First-principles data

r2SCAN+U predicts that CuCo3O4 in P-4m2 has a ρ of 5.46 g cm⁻³ and an energy above the convex hull of competing phases of 38 meV per atom.
diffusion Monte Carlo on cohesion (with LDA's fixed nodes, against r2SCAN) predicts that MgF2 in Pn-3m has a diffusion Monte Carlo correction to the cohesive energy of -0.03 eV/atom.